Computed values

formula	space group	theory	bulk modulus [GPa]
Ba2RuZnN	P4/mmm	HSE06	59